Simulation summary

BeAl₂SiO₆ (P4₂/nmc, #137) by DFT (r2SCAN) => volume 8.5 Å³/atom